Simulation summary

* orthorhombic ScTiIr in Pnma, #62: the learned potential PET-MAD, at its own relaxed structure and not DFT's volume, as a learned potential alone relaxes it 18.16 Å³ per atom, formation energy, as a learned potential alone relaxes it -0.829 eV per atom, energy above rivals, as a learned potential alone relaxes it -6 meV per atom
* orthorhombic TaBeZn in Imma, #74: a learned potential, which relaxed it where DFT didn't volume, as a learned potential alone relaxes it 13.06 Å³ per atom, formation energy, as a learned potential alone relaxes it -0.127 eV per atom, energy above rivals, as a learned potential alone relaxes it 49 meV per atom
* cubic Zr₂PtCd in Fm-3m, #225: a learned potential, which relaxed it where DFT didn't volume, as a learned potential alone relaxes it 19.50 Å³ per atom, formation energy, as a learned potential alone relaxes it -0.443 eV per atom, energy above rivals, as a learned potential alone relaxes it 196 meV per atom
* hexagonal Mg₃CuAl₃Si₂ in P-62m, #189: a learned potential, which relaxed it where DFT didn't volume, as a learned potential alone relaxes it 16.82 Å³ per atom, formation energy, as a learned potential alone relaxes it -0.137 eV per atom, energy above rivals, as a learned potential alone relaxes it 16 meV per atom